LaY4As5 (C2/m) by r2SCAN+rVV10 → La-site Vzz 0.31 ×10²¹ V/m², La quadrupolar asymmetry parameter ηQ 0.98, magnitude of e²qQ/h at the La site 1.54 MHz, La NQR frequency ν_NQR (highest line) 0.295 MHz
La6Al2GeS14 (P3) by r²SCAN → Ge-site Vzz -1.78 ×10²¹ V/m², Ge quadrupolar asymmetry parameter ηQ 0.00, magnitude of e²qQ/h at the Ge site 8.43 MHz, Ge NQR frequency ν_NQR (highest line) 1.41 MHz
MgRh3In2 (Cmmm) by r²SCAN → Mg-site Vzz 0.13 ×10²¹ V/m², Mg quadrupolar asymmetry parameter ηQ 0.23, magnitude of e²qQ/h at the Mg site 0.611 MHz, Mg NQR frequency ν_NQR (highest line) 0.181 MHz
ZrF4 (I41/amd) by r²SCAN → Zr-site Vzz 6.74 ×10²¹ V/m², Zr quadrupolar asymmetry parameter ηQ 0.00, magnitude of e²qQ/h at the Zr site 28.7 MHz, Zr NQR frequency ν_NQR (highest line) 8.60 MHz, F-site Vzz 6.37 ×10²¹ V/m², F quadrupolar asymmetry parameter ηQ 0.14
BaSrCuSi3 (Fmmm) by r²SCAN → Ba-site Vzz -5.27 ×10²¹ V/m², Ba quadrupolar asymmetry parameter ηQ 0.86, magnitude of e²qQ/h at the Ba site 30.1 MHz, Ba NQR frequency ν_NQR (highest line) 16.8 MHz, Sr-site Vzz -2.47 ×10²¹ V/m², Sr quadrupolar asymmetry parameter ηQ 0.18
Ca3PbPo4 (Pmmm) by r2SCAN+rVV10 → Pb-site Vzz -7.42 ×10²¹ V/m², Pb quadrupolar asymmetry parameter ηQ 0.26
CaFePuO6 (P-31c) by r2SCAN+U → O-site Vzz 4.54 ×10²¹ V/m², O quadrupolar asymmetry parameter ηQ 0.90, magnitude of e²qQ/h at the O site 2.81 MHz, O NQR frequency ν_NQR (highest line) 0.755 MHz
CaBi2 (I41/amd) by r2SCAN+rVV10 → Ca-site Vzz -0.41 ×10²¹ V/m², Ca quadrupolar asymmetry parameter ηQ 0.85, magnitude of e²qQ/h at the Ca site 0.404 MHz, Ca NQR frequency ν_NQR (highest line) 0.080 MHz
Pd5Zn (Cmmm) by r²SCAN → Zn-site Vzz 0.53 ×10²¹ V/m², Zn quadrupolar asymmetry parameter ηQ 0.28, magnitude of e²qQ/h at the Zn site 1.57 MHz, Zn NQR frequency ν_NQR (highest line) 0.464 MHz
SrCoP2O7 (P21/c) by r2SCAN+U → Sr-site Vzz 3.48 ×10²¹ V/m², Sr quadrupolar asymmetry parameter ηQ 0.84, magnitude of e²qQ/h at the Sr site 25.7 MHz, Sr NQR frequency ν_NQR (highest line) 4.03 MHz, Co-site Vzz 8.39 ×10²¹ V/m², Co quadrupolar asymmetry parameter ηQ 0.90
NH4GaF4 (I4/mcm) by r2SCAN+rVV10 → N-site Vzz 0.29 ×10²¹ V/m², N quadrupolar asymmetry parameter ηQ 0.00, magnitude of e²qQ/h at the N site 0.144 MHz, N NQR frequency ν_NQR (highest line) 0.108 MHz, H-site Vzz 3.18 ×10²¹ V/m², H quadrupolar asymmetry parameter ηQ 0.05
FrCuPaS3 (Cmcm) by r2SCAN+rVV10 → Fr-site Vzz 17.4 ×10²¹ V/m², Fr quadrupolar asymmetry parameter ηQ 0.84, Cu-site Vzz 0.64 ×10²¹ V/m², Cu quadrupolar asymmetry parameter ηQ 0.79, magnitude of e²qQ/h at the Cu site 3.40 MHz, Cu NQR frequency ν_NQR (highest line) 1.87 MHz
Tb2FeSi2 (C2/m) by r²SCAN → Fe-site Vzz -3.06 ×10²¹ V/m², Fe quadrupolar asymmetry parameter ηQ 0.76
CsHgBeF6 (C2) by r²SCAN → Cs-site Vzz 5.40 ×10²¹ V/m², Cs quadrupolar asymmetry parameter ηQ 0.83, magnitude of e²qQ/h at the Cs site 0.448 MHz, Cs NQR frequency ν_NQR (highest line) 0.089 MHz, Be-site Vzz 0.146 ×10²¹ V/m², Be quadrupolar asymmetry parameter ηQ 0.73
Ba5As3 (P63/mcm) by r2SCAN+rVV10 → As-site Vzz 6.25 ×10²¹ V/m², As quadrupolar asymmetry parameter ηQ 0.30, magnitude of e²qQ/h at the As site 47.0 MHz, As NQR frequency ν_NQR (highest line) 23.8 MHz
TlUSe3 (C2/m) by r2SCAN+rVV10 → Tl-site Vzz 11.5 ×10²¹ V/m², Tl quadrupolar asymmetry parameter ηQ 0.67
Y5Fe2Bi (I4/mcm) by r²SCAN → Fe-site Vzz -4.03 ×10²¹ V/m², Fe quadrupolar asymmetry parameter ηQ 0.67, Bi-site Vzz 15.5 ×10²¹ V/m², Bi quadrupolar asymmetry parameter ηQ 0.03, magnitude of e²qQ/h at the Bi site 158 MHz, Bi NQR frequency ν_NQR (highest line) 26.3 MHz
Zr6Pd7Ga16 (Fm-3m) by r²SCAN → Zr-site Vzz 4.18 ×10²¹ V/m², Zr quadrupolar asymmetry parameter ηQ 0.00, magnitude of e²qQ/h at the Zr site 17.8 MHz, Zr NQR frequency ν_NQR (highest line) 5.33 MHz
triplite-type Co2(PO4)F by r2SCAN+U → P-site Vzz 0.73 ×10²¹ V/m², P quadrupolar asymmetry parameter ηQ 0.59, F-site Vzz 5.13 ×10²¹ V/m², F quadrupolar asymmetry parameter ηQ 0.48
La3CSb (Cmcm) by r2SCAN+rVV10 → C-site Vzz -0.29 ×10²¹ V/m², C quadrupolar asymmetry parameter ηQ 0.25, Sb-site Vzz -5.89 ×10²¹ V/m², Sb quadrupolar asymmetry parameter ηQ 0.97, magnitude of e²qQ/h at the Sb site 77.4 MHz, Sb NQR frequency ν_NQR (highest line) 20.6 MHz
Y3Zr4 (P63/m) by r²SCAN → Y-site Vzz 5.11 ×10²¹ V/m², Y quadrupolar asymmetry parameter ηQ 0.74
ordered MgIn0.5Ga2.5 (Pbam) by r²SCAN → Mg-site Vzz -0.11 ×10²¹ V/m², Mg quadrupolar asymmetry parameter ηQ 0.60, magnitude of e²qQ/h at the Mg site 0.539 MHz, Mg NQR frequency ν_NQR (highest line) 0.152 MHz, In-site Vzz 3.53 ×10²¹ V/m², In quadrupolar asymmetry parameter ηQ 0.42
SiBiP (Pc) by r2SCAN+rVV10 → P-site Vzz -4.21 ×10²¹ V/m², P quadrupolar asymmetry parameter ηQ 0.09
In2Ga3Bi (C2/m) by r²SCAN → Bi-site Vzz 17.2 ×10²¹ V/m², Bi quadrupolar asymmetry parameter ηQ 0.11, magnitude of e²qQ/h at the Bi site 175 MHz, Bi NQR frequency ν_NQR (highest line) 29.2 MHz
ZnPuF5 (C2/c) by r2SCAN+U → Zn-site Vzz -4.24 ×10²¹ V/m², Zn quadrupolar asymmetry parameter ηQ 0.80, magnitude of e²qQ/h at the Zn site 12.5 MHz, Zn NQR frequency ν_NQR (highest line) 3.42 MHz
Mg4HfNb3N8 (R-3m) by r²SCAN → Hf-site Vzz -2.86 ×10²¹ V/m², Hf quadrupolar asymmetry parameter ηQ 0.00, magnitude of e²qQ/h at the Hf site 233 MHz, Hf NQR frequency ν_NQR (highest line) 50.0 MHz, Nb-site Vzz -2.87 ×10²¹ V/m², Nb quadrupolar asymmetry parameter ηQ 0.57
AcRuTlH6 (P3m1) by r²SCAN → Tl-site Vzz 4.85 ×10²¹ V/m², Tl quadrupolar asymmetry parameter ηQ 0.00
Tl2U3WO12 (P-1) by r2SCAN+U → Tl-site Vzz 3.90 ×10²¹ V/m², Tl quadrupolar asymmetry parameter ηQ 0.87, W-site Vzz -7.67 ×10²¹ V/m², W quadrupolar asymmetry parameter ηQ 0.53
PtSnSb (P21/c) by r²SCAN → Sn-site Vzz -14.9 ×10²¹ V/m², Sn quadrupolar asymmetry parameter ηQ 0.11, Sb-site Vzz -10.6 ×10²¹ V/m², Sb quadrupolar asymmetry parameter ηQ 0.89, magnitude of e²qQ/h at the Sb site 139 MHz, Sb NQR frequency ν_NQR (highest line) 37.4 MHz
C18H16ClNO (P21) by r2SCAN+rVV10 → O-site Vzz -23.3 ×10²¹ V/m², O quadrupolar asymmetry parameter ηQ 0.86, magnitude of e²qQ/h at the O site 14.4 MHz, O NQR frequency ν_NQR (highest line) 3.89 MHz, N-site Vzz -13.6 ×10²¹ V/m², N quadrupolar asymmetry parameter ηQ 0.67
Y4GeTeS2 (P2/m) by r²SCAN → Ge-site Vzz -0.77 ×10²¹ V/m², Ge quadrupolar asymmetry parameter ηQ 0.13, magnitude of e²qQ/h at the Ge site 3.65 MHz, Ge NQR frequency ν_NQR (highest line) 0.607 MHz, Te-site Vzz 4.48 ×10²¹ V/m², Te quadrupolar asymmetry parameter ηQ 0.35
Ba2CuMn(P2O7)2 (P1) by r2SCAN+U → Cu-site Vzz -17.4 ×10²¹ V/m², Cu quadrupolar asymmetry parameter ηQ 0.06, magnitude of e²qQ/h at the Cu site 92.6 MHz, Cu NQR frequency ν_NQR (highest line) 46.3 MHz, Mn-site Vzz 7.55 ×10²¹ V/m², Mn quadrupolar asymmetry parameter ηQ 0.14